Hf6SiBi2 (P-62m, #189) | r2SCAN | bulk resistivity times mean free path along the axis where the product is largest: 35.1 ×10⁻¹⁶ Ω m²
Pb2Sb2O7 (Fd-3m) | r2SCAN | net magnetization: 0.02 μ_B/atom
Mn3Si2Se6 (P-31c) | r2SCAN | mean Bader charge on manganese atoms: 1.19 e | mean Bader charge on silicon atoms: 1.66 e | mean Bader charge on selenium atoms: -1.15 e
Na2MoF6 (sodium molybdenum fluoride) (P4_2/mnm, #136) | r2SCAN+U | theoretical energy gap: 1.90 eV